Computed values

* brannerite-type zinc metavanadate, hydrogen at an interstitial site (H_i): r2SCAN with HSE06 band edges zero-phonon line energy E_ZPL for capture of a hole by the defect with charge 0 2.44 eV, lattice relaxation energy for hole capture by the 0 charge state 0.66 eV, peak photon energy emitted if hole capture by the 0 charge state is radiative 1.78 eV, 300 K emission peak width (FWHM) for capture of a VBM hole by the 0 charge state 0.58 eV
* Ti3.5V0.5O7 (P1), random alloy: HSE theoretical bandgap 1.09 eV
* L10 CoPt, dilute Se solute: r²SCAN (remark: it replaces Co) heat of solution ΔH_sol at the solubility limit 1.83 eV, misfit volume ΔV 8.1 Å³ per solute atom
* orthorhombic strontium zinc phosphide Sr2ZnP2 (Cmc21, no. 36), missing phosphorus atom (v_P), crystallographic site 4a located at 0, 0.44, 0.8: r2SCAN+rVV10 with HSE06 band edges (remark: further charges may be stable) charge-state transition level (+2/+1) referenced to the VBM 0.58 eV, charge-state transition level (+2/+1) under the CBM 0.96 eV, charge-state transition level (+1/0) referenced to the VBM 1.15 eV, charge-state transition level (+1/0) under the CBM 0.40 eV, charge-state transition level (0/−1) referenced to the VBM 1.43 eV, charge-state transition level (0/−1) under the CBM 0.12 eV
* monoclinic NaH2AsO4·H2O (P21/m, no. 11), (100)-oriented surface, a half layer of Na termination above 2 O, from the bulk band edges: HSE E_vac − E_VBM 7.60 eV
* tetragonal intermetallic CeNiGa6 (P4/mmm, no. 123), (001)-oriented surface, a half layer of Ce termination above Ga: r²SCAN specific surface energy 1.14 J/m2
* aluminium arsenide, diffusion of aluminum-site boron via aluminum vacancies, q=-3: HSE (remark: The lowest form's or the saddle's largest moves, in the smaller cell and then in HSE06, add up to over 0.8 Å, so HSE06's value is less sure) migration barrier for 3D diffusion 2.90 eV, maximum E_saddle among steps that move the dopant 2.90 eV
* monoclinic intermetallic Ca2Ag3Au (Cm, no. 8), (001)-oriented surface, Ag termination above CaAg: r²SCAN work function 3.60 eV
* 21R-SiC (R3m), N on C's site, site 3a at 0 0 0.13: r2SCAN with HSE06 band edges charge-state transition level (+1/0) referenced to the VBM 2.67 eV, charge-state transition level (+1/0) under the CBM 0.07 eV [experimental value: SiC (21R, R3m): defect level below the conduction band 0.04 eV (single crystal, for N, donor, thermal ionization energy at nitrogen concentration about 3e18 cm-3)]
* monoclinic intermetallic Y2MgZn4 (C2/m, no. 12), (001)-oriented surface, a half layer of Mg termination above Y: r²SCAN specific surface energy 1.05 J/m2
* SrCaNF (R3m), La on Sr's site: r2SCAN with HSE06 band edges (remark: further charges may be stable) number of unpaired electrons (q = +1) 0.00, number of unpaired electrons (q = 0) 1
* trigonal calcium iridium phosphide CaIr2P2 (P3221, no. 154), carbon dopant on a phosphorus site (C_P): r2SCAN with HSE06 band edges charge-state transition level (+1/−1) referenced to the VBM 0.38 eV, charge-state transition level (+1/−1) under the CBM 0.34 eV
* monoclinic nickel palladium silicide NiPd3Si4 (P21/m, no. 11), (100)-oriented surface, a half layer of Si termination above Si, Si and Ni2Pd2 and, on the other side, a half layer of Si termination above Si and 4 Pd: r²SCAN average surface energy 1.76 J/m2, mean direction-averaged surface stress (tensile positive) 2.1 N/m
* α-tellurium(IV) oxide (P41212, no. 92), nitrogen dopant on an oxygen site (N_O): r2SCAN with HSE06 band edges photoluminescence linewidth at 300 K for recombination of a conduction-band electron with the defect in charge state 0 0.58 eV
* monoclinic Co2 O11 Se2 V2 (P21/m, no. 11), (10-2)-oriented surface, 2 O (out of V2O2) termination above O, 2 V (out of V2O2), 4 O, Co2O, Se, O, O2Se, O2Se, O, Se, Co2O, 4 O and V2O2: r2SCAN+U site-projected magnetic moment of the outermost Co atoms 2.52 μ_B
* Fr2ZrW3O12 (C2): r2SCAN+U enthalpy of formation -2.57 eV atom⁻¹
* CsAsSe2 (Pbca), F on Se's site, site 8c at 0.14 0.03 0.42: r2SCAN+rVV10 with HSE06 band edges charge-state transition level (0/−1) referenced to the VBM 1.21 eV, charge-state transition level (0/−1) under the CBM 0.79 eV
* tetragonal Ga2 S2 Te1 (I41md, no. 109), tellurium-on-gallium antisite defect (Te_Ga): HSE (remark: further charges may be stable) charge-state transition level (−1/−3) referenced to the VBM 2.15 eV, charge-state transition level (−1/−3) under the CBM 0.87 eV
* beta-calcium chromite, (100)-oriented surface, Ca termination above O: r2SCAN+U site-projected magnetic moment of the outermost Cr atoms 2.33 μ_B
* orthorhombic intermetallic Sr3GaAlSn2 (Imm2, no. 44), (101)-oriented surface, Sr termination above Sn, Sr, Sn, Sr and Ga: r²SCAN work function 2.58 eV
* tetragonal yttrium vanadate (I41/amd, no. 141), nitrogen dopant on an oxygen site (N_O): r2SCAN with HSE06 band edges (remark: further charges may be stable) 300 K emission peak width (FWHM) for capture of a VBM hole by the -1 charge state 0.64 eV
* trigonal barium magnesium nickel fluoride BaMgNiF6 (P-31c, no. 163), (10-10)-oriented surface, a half layer of Ba2F4 termination above MgNi: r2SCAN+U site-projected magnetic moment of the outermost Ni atoms 1.71 μ_B
* hexagonal intermetallic ThRhGa (P-62m, no. 189), (0001)-oriented surface, Th3Rh termination above Rh2Ga3 and, on the other side, Rh2Ga3 termination above Th3Rh: r²SCAN average surface energy 1.70 J/m2, mean direction-averaged surface stress (tensile positive) 0.6 N/m
* CaIrO3 (Cmcm), dilute Si solute: r²SCAN (remark: it replaces Ir) heat of solution ΔH_sol at the solubility limit 1.86 eV, misfit volume ΔV -8.1 Å³ per solute atom
* monoclinic Ge1 S3 Si1 (P21/c, no. 14), hydrogen at an interstitial site (H_i): DD-RSH-CAM charge-state transition level (+1/−1) referenced to the VBM 1.72 eV, charge-state transition level (+1/−1) under the CBM 1.55 eV
* Ru4Al13 (C2/m), (001) surface, ending in Al over Al and 2 Ru and, on the other side, ending in 2 Al over 4 Al: r²SCAN average surface energy 1.68 J/m2, mean direction-averaged surface stress (tensile positive) 2.3 N/m
* orthorhombic palladium disulfide (Pbca, no. 61): HSE theoretical electronic band gap of a single layer 2.25 eV
* β-gallium sesquioxide, diffusion of oxygen-site fluorine via oxygen vacancies, q=+1: HSE migration barrier Em in the [0 1 0] direction 3.52 eV, maximum E_saddle among steps that move the dopant 3.41 eV
* ferroelectric lithium metatantalate (R3c, no. 161), (10-10)-oriented surface, O termination above LiTaO, from the bulk band edges: r²SCAN conduction band minimum below the vacuum level 3.68 eV
* Nb2PS10 (P21212), N on S's site, site 4c at 0.06 0.62 0.4: HSE charge-state transition level (0/−1) referenced to the VBM 0.93 eV, charge-state transition level (0/−1) under the CBM 1.43 eV
* hexagonal close-packed elemental thallium, (0001)-oriented surface, Tl termination above Tl: r²SCAN specific surface energy 0.36 J/m2 [experimental value: Tl (phase not stated): mean surface energy 0.56 J/m² (553 K)]
* triclinic strontium ruthenium oxide Sr2Ru7O18 (P-1, no. 2), (1-11)-oriented surface, 2 O (out of SrO6) termination above a half layer of Ru, a half layer of Ru, SrO4 (out of SrO6) and 3 O: r²SCAN site-projected magnetic moment of the outermost Ru atoms 0.30 μ_B